First-principles data

DFT (r2SCAN) gives Ta3C2S2 (space group P-3m1) an E_f of -0.91 eV per atom. DFT (r2SCAN) predicts that InHf3C (space group Pm-3m) has an average volume per atom of 18.2 A^3/atom. DFT (r2SCAN) predicts that δ-SnAu has a net spin moment of 0.00 μB per atom. DD-r2SCANH gives LiOH (lithium hydroxide) (space group P4/nmm) a calculated band gap of 8.94 eV. r2SCAN+rVV10 predicts that CsBrCl4 (space group P-1) has a mass per unit volume of 3.15 g/cm^3, a formation energy with respect to competing phases of 8 meV/atom and a cohesive energy of 2.20 eV per atom. r2SCAN+rVV10 gives NaKTe (space group Pnma) a lowest optical phonon frequency of 46 cm^-1, an ω_max(Γ) with LO–TO splitting of 191 cm^-1 and a frequency ω for in-phase motion of sodium and its periodic copies of 155 cm^-1. DFT (r2SCAN) predicts that In3ZrY3Lu (space group P-31m) has an average volume per atom of 27.4 A^3/atom. r2SCAN+rVV10 gives TiHgNa2O4 (space group Amm2) an average volume per atom of 14.5 A^3/atom.